{"compound": "gaseous GeO(OH)⁻", "system": "singlet, anion of: hydroxooxogermanium", "method": "ωB97X-D3(BJ)", "ZPE [eV]": 0.427}
{"compound": "m-zirconium dioxide", "system": "Si_Zr, net spin moment: 1 μB for charge +1, 0 μB for charge 0, metastable defect configuration for charge 0", "method": "HSE06", "remark": "it has rearranged away from the named sites; from an extrapolated curve; such barriers missed their lab check, and real ones can be far lower", "Marcus-theory energy barrier to electron capture, initial charge +1 [eV]": 1.41}
{"compound": "Ti(0001) under 3% of biaxial tension", "method": "RPBE", "work function φ [eV]": 3.9}
{"compound": "dissociation of adsorbed cyclo[CH(O)CHCHCHCHCH] into adsorbed C₆H₆ and O on the Ir(111) surface", "method": "rev-vdW-DF2", "O-C separation at the saddle point for the dissociating bond [Å]": 1.90, "ν‡ (magnitude of the imaginary frequency, fixed slab) [cm-1]": 386, "net atomic Bader charges summed over the adsorbate in the transition state [e]": -0.67, "zero-point vibrational energy correction to the forward reaction barrier [eV]": -0.05}
{"compound": "MnCl₂ (101̄4)", "system": "reaction Mn(py)* + pyridine(g) → Mn(py)2* (py = pyridine) at a top Mn atom (originally bonded to 5 Cl), surface unit cell of 1.58 nm²", "method": "r²SCAN+rVV10", "remark": "not checked against measurements; a state may be metastable", "reaction energy of ligand uptake [eV]": -0.51}
{"compound": "gas-phase reaction SnMe3(SH) → SnMe3 + SH", "method": "PBE0-D3(BJ)", "Sn-S bond length to the leaving ligand in the reactant [Å]": 2.427, "total Mayer-Wiberg bond order to the leaving ligand": 0.88, "relaxed force constant of the bond that breaks [N/m]": 176, "QTAIM charge of the leaving ligand in the reactant [e]": -0.51, "ΔE_elec for dissociation into unrelaxed fragments [kJ/mol]": 336}
{"compound": "amorphous In-Ga-Zn-O (In:Ga:Zn = 5:1:6)", "system": "O atom (neighbours Zn at 2.00 Å (which has 3 O), In at 2.09 Å (5 O), Zn at 2.17 Å (5 O), Zn at 2.19 Å (4 O); 2.9 Å from the defect) at an O vacancy (charge 0; the missing O was bonded to 2 In and 2 Zn; nearest metals In at 1.6 Å, Zn at 1.8 Å, Zn at 2.1 Å, In at 2.3 Å and Ga at 3.7 Å)", "method": "LAK on r²SCAN geometries", "remark": "such values missed their lab check; a learned potential made the glass", "oxygen-17 quadrupolar coupling C_Q [MHz]": 4.78, "asymmetry ηQ of the quadrupole coupling tensor": 0.46}
{"compound": "clean (110) facet of W", "system": "reaction Mo(C6H6)2 → C12H11Mo* + H* (by C-H scission) at a full inhibitor layer of aniline (bound by aniline → C6H6N* + ½ H2; 2.0 per nm²), 1.48 nm² surface unit cell", "method": "optB88-vdW//r²SCAN+rVV10", "remark": "not checked against measurements; a spectator ligand has slipped on or left its metal; a structure isn't fully relaxed; an unconfirmed saddle; other bonds change too", "TS energy relative to separated reactants [eV]": 0.62, "TS energy on the inhibited surface relative to that on the uninhibited surface, each at its best site [eV]": 3.48}
{"compound": "3C-silicon carbide", "space_group": "No. 216", "system": "Ni_Si, charge state -1, 3 unpaired electrons, free-carrier scattering neglected, defect concentration 1 × 10²⁰ cm⁻³", "method": "PBEsol (partly with r²SCAN force constants) + T-matrix and Boltzmann transport", "remark": "the same calculation in r2SCAN missed its lab check on dopants that give free carriers; leaves out scattering by the defect's spin or reorientation; from a small supercell, whose images affect the defect strongly", "mean phonon-defect scattering rate at 2 THz (mass perturbation only) [ns⁻¹]": 0.099, "mean phonon-defect scattering rate at 3 THz (mass perturbation only) [ns⁻¹]": 0.62, "mean phonon-defect scattering rate at 4 THz (mass perturbation only) [ns⁻¹]": 2.7, "mean phonon-defect scattering rate at 6 THz (mass perturbation only) [ns⁻¹]": 41, "mean phonon-defect scattering rate at 8 THz (mass perturbation only) [ns⁻¹]": 89, "mean phonon-defect scattering rate at 12 THz (mass perturbation only) [ns⁻¹]": 40}
{"compound": "NH₂(ads) on a-SiO₂, Si-CH₃ site density 4.1 /nm²", "system": "associative (non-dissociative) adsorption at 0.69 nm⁻²", "method": "rev-vdW-DF2//r²SCAN+rVV10", "remark": "not checked against measurements; one small patch, and a learned potential made the glass", "Ead (negative values indicate attraction to the surface) [eV]": -0.35}
{"compound": "isolated system of one neutral hydrogen atom and one neutral cobalt atom", "system": "lowest electronic state found, relative to the separated-atom limit", "method": "scalar-relativistic CCSD(T)", "remark": "not checked against measurements; less sure, as one determinant describes the pair poorly", "interaction energy at a separation of 1.1 Å [eV]": 0.129}
{"compound": "monoclinic gallium(III) oxide", "system": "nearest-neighbor V_Ga–Ge_Ga pair, charge -1, spin 1/2, on the Ga site with 4 O at a mean 1.84 Å and the Ga site with 4 O at a mean 1.84 Å, about Cs symmetry, nucleus: Ga with 6 O at 1.91 to 2.05 Å, 2.05 Å from the atom with the most spin, mean of 2 alike", "method": "r²SCAN on HSE06 geometries", "remark": "this charge is never the stable one; the isotropic part lacks core polarization; in a test radical the isotropic part was over 25% off the all-electron value", "⁶⁹Ga isotropic hyperfine coupling [MHz]": -89.2, "Ga-69 dipolar hyperfine constant A_dip (A∥ = A_iso + 2A_dip) [MHz]": 0.92}